With HSE06-D3(BJ)//r2SCAN+rVV10 with a ωB97M-V cluster correction, we obtain for the reaction Si-H* + Ta(NMe2)5 → Si-Ta(NMe2)4* + HNMe2 (ligand exchange on a hydrogen-ended surface) on H-passivated Si(111) with a single H on every outermost Si atom (periodic cell with a 1.15 nm² cross section) (remark: not checked against measurements; a higher saddle may lie on the way) an activation energy E$_{a}$ measured from the adsorbed state of 1.22 eV, a transition-state energy relative to the separated reactants of 0.49 eV, a reverse barrier from an intermediate of 0.64 eV and an overall energy barrier including desorption (largest rise from any state to a subsequent one) of 1.22 eV.
Calculations on the reaction PH2C(CH3)3(g) → PHC(CH3)3* + H* (dissociative adsorption; PHC(CH3)3 goes to the In atom and H to the P atom) at two top atoms that face each other across a trough (bare In and bare P) on clean InP(110) slab (periodic cell with a 1.47 nm² cross section) with rev-vdW-DF2//r2SCAN+rVV10 (remark: r2SCAN+rVV10 missed its lab check on barriers) yield an activation energy E$_{a}$ measured from the adsorbed state of 0.61 eV, a transition-state energy relative to the separated reactants of -0.43 eV and an E$_{a}$ (reverse) of 0.12 eV.
Calculations on the reaction O-H* + Hf(MeCp)2Me(OMe) → O-Hf(MeCp)2Me* + MeOH (first ligand exchange) on monoclinic HfO$_{2}$(-111) ALD starting surface with 2.3 terminal hydroxyls and 2.3 bridging hydroxyls (OH) per nm² (1.31 nm² slab cell) with ωB97M-V//r2SCAN+rVV10 (remark: r2SCAN+rVV10 missed its lab check on barriers; a lower path may exist) yield a forward barrier, highest climb from a minimum to a saddle point of 0.65 eV.
Calculations on the reaction O-AlMeCl* + O3 → O-AlCl(CH2-OOOH)* (oxidant's insertion; following O-H* + AlMe2Cl → O-AlMeCl* + CH4; the grafted Al is bonded to one O and one OH of the surface) on α-cristobalite SiO2(101) with 4.9 single silanols per nm² (1.63 nm² cell) with HSE06-D3(BJ)//r2SCAN+rVV10 (remark: not checked against measurements; one determinant describes ozone poorly; the saddle may be that of another motion) yield an E$_{a}$ from the adsorbed state of 0.55 eV, a transition-state energy relative to the separated reactants of 0.25 eV, an energy barrier of the reverse step of 2.39 eV and a ΔE‡_overall, largest rise from any state to a subsequent one of 0.55 eV.
With ωB97M-V//r2SCAN+rVV10, we obtain for the ligand transfer F* + SiBr4 → Br* + SiFBr3, which hands Br to a top Al atom (originally bonded to 2 O and 2 F) on amorphous Al2O3 with 7.2 F per nm² (1.11 nm² cell) (remark: r2SCAN+rVV10 missed its lab check on barriers; one patch of a glass that a learned potential made; the surface is metastable, as it has a lower form) an E$_{a}$ from the adsorbed state of 0.76 eV, a transition-state energy relative to the separated reactants of 0.05 eV, a barrier for the reverse step, starting from the adsorbed products of 0.78 eV and an overall barrier including desorption (largest rise from any state to a later one) of 0.76 eV.
With r2SCAN+rVV10, we obtain for the etch step *AlCl2 + Cl2(g) → *AlCl2-Cl + Cl (on 1 Al and 1 N), where Cl is shared with Al (Cl2 splitting its Cl-Cl bond; once the site has reacted with 2 Cl2) on clean AlN(10-10) (lateral cell area of 0.93 nm²) (remark: not checked against measurements; a barrierless path may exist; a higher saddle may lie on the way; a lower path may exist; the saddle covers only a later part of the step) an E$_{TS}$ − E$_{IS}$ of 0.13 eV and a transition-state energy relative to the separated reactants of -3.19 eV.
Calculations on the reaction O-H* + GaBr3 → O-GaBr2* + HBr (first ligand exchange) on hydroxylated β-Ga2O3(010), with 5.8 terminal OH and 5.8 bridging OH per nm² (1.37 nm² cell) with r2SCAN+rVV10 (remark: this method missed its lab check on barriers; a lower path may exist; the saddle may be that of another motion) yield an activation energy from an intermediate of 0.87 eV, a transition-state energy relative to the separated reactants of -1.01 eV and a reverse barrier from an intermediate of 0.75 eV.
Calculations on the reaction HfCl3* → HfCl2* + Cl* (further dissociation; following HfCl4 → HfCl3* + Cl*; the grafted Hf is bonded to one N of the surface) on bare cubic TaN(100), distorted (1.54 nm² cell) with rev-vdW-DF2//r2SCAN+rVV10 (remark: not checked against measurements; its electronic state is in doubt; the ideal slab's distortion is peculiar to this cell) yield an activation barrier of 0.51 eV and an energy barrier of the reverse step of 0.04 eV.
Calculations on the reaction Ge-H* + AlMe2(OiPr) → Ge-Me* + AlHMe(OiPr) (ligand's swap with surface hydrogen) on Ge(100)-(2×1), with one H on each dimer atom (1.28 nm² cell) with ωB97M-V//r2SCAN+rVV10 (remark: not checked against measurements) yield an E$_{a}$ from the adsorbed state of 1.35 eV, a transition-state energy relative to the separated reactants of 0.67 eV, a ΔE‡_rev (adsorbed products) of 1.15 eV and an overall energy barrier including desorption (largest rise from any state to a later one) of 1.35 eV.
With HSE06-D3(BJ)//r2SCAN+rVV10, we obtain for the reaction Ti(NMe2)3* → Ti(NMe2)2* + NMe2* (further dissociation; following Ti(NMe2)4 → Ti(NMe2)3* + NMe2*; the grafted Ti is bonded to three O of the surface) on bare anatase TiO2(101) (1.16 nm² cell) (remark: not checked against measurements) an activation energy of 1.56 eV and an E$_{a}$ (reverse) of 0.34 eV.
Calculations on the etch step (*NH)2(*O)Si(OH) + HF(g) → (*NH)2SiF(OH) + *OH (HF breaking the Si-O back bond) on amorphous Si$_{2}$N$_{2}$O with 1.7 × 10¹⁴ NH$_{2}$/cm², 3.4 × 10¹⁴ OH/cm² and 3.4 × 10¹⁴ NH/cm² (site: Si, initial bonds: O 1.62 Å, O 1.66 Å, N 1.70 Å, N 1.73 Å, bond broken: 1.66 Å, cell area: 1.18 nm²) with HSE06-D3(BJ)//r2SCAN+rVV10 (remark: r2SCAN+rVV10 missed its lab check on barriers; a higher saddle may lie on the way; its edge-sharing tetrahedra may be unusually reactive; one patch of a glass that a learned potential made; one site of one small amorphous model; the surface is metastable, as it has a lower form) yield an E$_{a}$ (from the adsorbed state) of 1.91 eV and a transition-state energy relative to the separated reactants of 1.05 eV.
Calculations on the reaction N-H* + SiMe4 → N-SiMe3* + CH4 (first ligand exchange) on β-Si$_{3}$N$_{4}$(0001) surface with 6.0 NH$_{2}$/nm² and 6.0 NH/nm² (periodic cell with a 1.50 nm² cross section) with rev-vdW-DF2//r2SCAN+rVV10 (remark: r2SCAN+rVV10 missed its lab check on barriers) yield an activation energy E$_{a}$ measured from the adsorbed state of 2.33 eV, a transition-state energy relative to the separated reactants of 1.94 eV, a ΔE‡_rev (adsorbed products → TS) of 2.97 eV and an overall energy barrier including desorption (largest rise from any state to a subsequent one) of 2.33 eV.